reaction Ir(C2H4)2Cp(g) + 18 HCOOH(g) → Ir(s) + 27 CO(g) + 31/2 H2(g) + 9 H2O(g) by rev-vdW-DF2 (remark: this method missed its lab check, putting depositions too far uphill) => electronic reaction energy 28.09 eV, reaction free energy with each gas at 1 bar (200 °C) 1.60 eV, reaction free energy with each gas at 1 bar (300 °C) -2.96 eV, reaction free energy with each gas at 1 bar (400 °C) -7.53 eV
amorphous HfO2 with 6.7 OH/nm², reaction Ru(dmbd)(CO)3 → Ru(dmbd)(CO)2* + CO (Ru(dmbd)(CO)3 = tricarbonyl(2,3-dimethylbutadiene)ruthenium), in-plane cell area 1.19 nm², pressure of the gas 10 Pa by transition-state theory on HSE06-D3(BJ)//r²SCAN+rVV10 (remark: r2SCAN+rVV10 missed its lab check on sticking probabilities; one patch of a glass that a learned potential made; other bonds change too; the saddle may be that of another motion) => log10 of the net rate per site in s⁻¹, ignoring competing reactions (150 °C) -10.1, log10 of the net rate per site in s⁻¹, ignoring competing reactions (250 °C) -8.1, log10 of the net rate per site in s⁻¹, ignoring competing reactions (350 °C) -7.0, log10 of the net rate per site in s⁻¹, ignoring competing reactions (450 °C) -6.2
Si(nPr)Cl3 adsorbed on Si(100)-(2×1), with one H on each dimer atom, adsorbed without dissociation, 0.85/nm² by RPBE-D3//r²SCAN+rVV10 (remark: not checked against measurements) => adsorption energy (negative if bound) -0.41 eV
one Mn atom on free-standing pristine monolayer InSe by rev-vdW-DF2 on r²SCAN+rVV10 geometries (remark: the same calculation in r2SCAN+rVV10 missed its lab check; the top is a crossing of two electronic states; may not be converged) => energy relative to the free atom (at the transition state for passing through) -0.86 eV
unsupported (-111) nanosheet comprising 6 cationic layers of m-ZrO2 (P21/c), pristine surface, (2×1) cell by one-shot HSE06 on r²SCAN+rVV10 orbitals and geometries (remark: not checked against measurements) => surface energy (mean of both faces) 1.0 J/m2, energy relative to the bulk monoclinic (P21/c) phase 240.5 meV per cation
substitutional N at the O site in a-InGaZnO with In:Ga:Zn = 2:2:1, O site originally coordinated by Ga (1.84 Å), Zn (2.02 Å) and In (2.09 Å) by r2SCAN (remark: a learned potential made the glass; not checked against measurements, and a related check on crystals missed; a single hole may be bound too weakly; one site in one model) => effective correlation energy U 0.86 eV
uptake of Cl⁻ and H⁺ by [SnCl3(OH)3]²⁻ in water to form [SnCl4(OH)2]²⁻ with loss of H2O by ωB97M-V/C-PCM//B3LYP-D4 with no outer waters and a literature proton hydration energy (remark: not checked against measurements, and ωB97M-V/SMD's mean absolute error on binding constants is 8.1 log units) => log10 of the equilibrium constant at 25 °C 6.5
clean Cu(111) single-crystal surface, ordered monolayer of the amine C6H7N (R-NH2 → RNH2*, R = phenyl), molecular coverage 5.21 nm⁻², 2 per periodic cell by rev-vdW-DF2 (remark: this kind of calculation missed its lab check; such changes were mostly too negative; not every molecule is bonded to the surface) => change in work function on coating -1.07 eV
AlMe3 adsorbed on chlorinated α-Al2O3(0001), with 5.1 terminal Cl and 5.1 bridging OH per nm², coverage 0.73 per nm², intact by r²SCAN+rVV10 (remark: not checked against measurements; at best metastable, as a reacted form is lower in r2SCAN+rVV10) => adsorption energy (against half a free Al2Me6 molecule) 0.02 eV
isolated neutral He–Cl atom pair, sign convention: + for a positive Cl end, state: lowest found by scalar-relativistic r²SCAN => dipole moment (0.05 Å apart) 1.13 D, dipole moment (0.07 Å apart) 1.93 D, dipole moment (0.1 Å apart) 2.66 D, dipole moment (0.125 Å apart) 2.83 D, dipole moment (0.15 Å apart) 2.80 D, dipole moment (0.2 Å apart) 2.61 D
intermediate in the aqueous oxidation of the Si-H bond of Si(OSiH3)3-H (a cluster model of silicon's native oxide) by HO2⁻, 3 further explicit waters, etchant at 1 mol/L, multistep oxidation; at this point: adduct by B3LYP-D4/C-PCM => Si-H distance (bond to the leaving group) 1.486 Å
N on O's site in amorphous In-Zn oxide (In:Zn = 2:1), charge -1, as a nitride ion, with N bonded to Zn at 1.96 Å, In at 2.13 Å, In at 2.15 Å, In at 2.25 Å by r2SCAN (remark: a learned potential made the glass; in a larger cell the conduction band may take its electrons) => highest harmonic wavenumber of the defect's atoms, with the host held 586 cm-1, Bader charge of that N -1.53 e
reaction I2* → 2 I* on Ru/Si-terminated CsCl-type RuSi(110) by harmonic transition-state theory on r²SCAN+rVV10//rev-vdW-DF2 (remark: the same calculation in rev-vdW-DF2 missed its lab check on barriers; no saddle, as the path falls straight to the products; a reactant or product has no intact minimum) => log10 of the backward rate constant in s⁻¹ (300 °C, per site at unit coverages) 0.9
CH3C(O)2CHC(C)O(a) → CH3C(CH)(O)O(a) + CCO(a) on the ruthenium (10-11) surface by optB88-vdW//rev-vdW-DF2 (remark: not checked against measurements) => reaction energy (each species adsorbed separately) -0.14 eV
a bilayer of H-MoSTe (S-Mo-Te from the bottom) on WSe2 midway between AbA BcB and AbA CaC stacking, sites lettered from the bottom, anions in capitals, strained to a common lattice by RPA@PBEsol on r²SCAN+rVV10 geometries (remark: not checked against measurements; sensitive to the layer spacing, which this method didn't relax) => energy relative to AbA BcB stacking 19.27 meV per unit cell
gas-phase oxidative addition of Si2H6 to Mo(CO)5 to form Mo(SiH3)2(CO)5 by PW6B95-D3(BJ)//ωB97X-D3(BJ) (ωB97X-V for some structures) (remark: the same calculation in ωB97M-V missed its lab check on activation energies) => activation enthalpy at 298 K (from separated reactants, singlet path) -21.2 kJ/mol